DFT results

Sc2Co3Ir (R-3m) by r2SCAN -> Sc local moment -0.30 Bohr magnetons, Co local moment 1.74 Bohr magnetons, Ir local moment 0.23 Bohr magnetons
AmS2 (P21/c) by r2SCAN -> Am local moment 5.96 Bohr magnetons
Na<sub>8</sub>CmO<sub>6</sub> (P-1) by r2SCAN -> local magnetic moment on Cm 5.64 Bohr magnetons
La<sub>21</sub>Co<sub>8</sub>Sn<sub>7</sub>C<sub>12</sub> (Fm-3m) by r2SCAN -> Co local moment 0.30 Bohr magnetons
Li<sub>7</sub>PuO<sub>6</sub> (R3) by r2SCAN -> Pu local moment 2.73 Bohr magnetons
TiCoRhCu (Pmmm) by r2SCAN -> Ti local moment -0.41 Bohr magnetons, Co local moment 1.37 Bohr magnetons, Rh local moment 0.16 Bohr magnetons
Ti<sub>3</sub>Ta<sub>2</sub>Mn<sub>3</sub> (Immm) by r2SCAN -> Ta local moment -0.23 Bohr magnetons
FeTa<sub>2</sub>F<sub>12</sub> (P-1) by r2SCAN+U+rVV10 -> Fe local moment 3.47 Bohr magnetons
Zr<sub>2</sub>V<sub>3</sub>Mo (R-3m) by r2SCAN -> Mo local moment -0.04 Bohr magnetons
Cr2Se3 (P-31c) by r2SCAN -> Se local moment -0.14 Bohr magnetons
Cs<sub>2</sub>VI<sub>5</sub>Cl (Cm) by r2SCAN+U+rVV10 -> V local moment 1.51 Bohr magnetons, Cl local moment -0.04 Bohr magnetons
NaEuRhH<sub>6</sub> (F-43m) by r2SCAN -> Eu local moment 6.72 Bohr magnetons
MnCr<sub>2</sub>Se<sub>4</sub> (Fd-3m) by r2SCAN -> Mn local moment 4.24 Bohr magnetons, Cr local moment 3.05 Bohr magnetons, Se local moment -0.09 Bohr magnetons
MnCoP6 (C2/m) by r2SCAN -> Mn local moment 2.08 Bohr magnetons, Co local moment -0.14 Bohr magnetons
BaScO<sub>3</sub> (Pm-3m) by r2SCAN -> Sc local moment -0.03 Bohr magnetons, O local moment 0.34 Bohr magnetons
LiCuCo3O8 (C2/m) by r2SCAN+U -> Cu local moment -0.49 Bohr magnetons
NpPuI<sub>6</sub> (C2/c) by r2SCAN+rVV10 -> Np local moment 3.83 Bohr magnetons, Pu local moment 4.94 Bohr magnetons
Fe<sub>2</sub>CoSi (Immm) by r2SCAN -> Fe local moment 2.60 Bohr magnetons, Co local moment 1.45 Bohr magnetons, Si local moment -0.08 Bohr magnetons
MnPdRhS4 (Imma) by r2SCAN -> Mn local moment 3.22 Bohr magnetons, Pd local moment -0.28 Bohr magnetons, Rh local moment -0.06 Bohr magnetons
Y<sub>3</sub>AgC (Pm-3m) by r2SCAN -> Y local moment 0.11 Bohr magnetons, Ag local moment 0.21 Bohr magnetons
Tl<sub>2</sub>CeInCl<sub>6</sub> (P2<sub>1</sub>/c) by r2SCAN+U -> Ce local moment 0.99 Bohr magnetons
MnRu<sub>3</sub>Ir<sub>12</sub> (P4/mmm) by r2SCAN -> Mn local moment 3.53 Bohr magnetons
Y<sub>2</sub>NiRh<sub>3</sub>Ge<sub>4</sub> (P-4m2) by r2SCAN -> Ni local moment 0.34 Bohr magnetons
Sc<sub>2</sub>Ag (I4/mmm) by r2SCAN -> Sc local moment 0.48 Bohr magnetons, Ag local moment 0.04 Bohr magnetons